DFT results

Crystal	Symmetry	Case	Functional	Result
Mg2Be3Se4Te	Imm2	-	AK13	computed minimum vertical band gap 3.287 eV
O2BrF	Cc	at 1 GPa	SevenNet-l3i5+D3(BJ) (machine-learned potential)	cell volume per atom 15.2 Å^3/atom
MgNiSn2O6	R3	spins alternating (10-11) planes	DFT (r2SCAN)	largest on-site spin moment 1.692 μ_B; total energy relative to the FM-initialised calculation -0.39 meV per Ni atom
AlO	Imm2	on the lattice of GaO	mBJ	directionally averaged hole effective mass (harmonic mean) 1.545 m0